Mo₇Cr (#166), tungsten on the chromium site, 1 in every 4 substituted by r2SCAN+rVV10 => substitution energy E_sub -0.6 eV
Ti₂IrNiCu₂Al₂ (#115), zinc on the copper site (site 1 of 2), 1 in every 8 substituted by GAM => density of states N(E) averaged over approximately E_F ± 0.4 eV 0.557 states/eV per atom
ordered Cd₀.₇₅Hg₀.₂₅S (#38) by Stillinger-Weber (force field) => energy of mixing ΔE_mix (reference states: HgS and CdS, both in space group P42/mnm) -0.618 meV/atom
PdF₄, cobalt on the palladium site in a sheet, 1 in every 4 substituted by DFT (PBEsol) (remark: doubtful: the moment doesn't fit the electron count, so bands are partly filled on this k-mesh) => total magnetic moment per cell 2.015 μB, maximum local spin moment 1.940 μB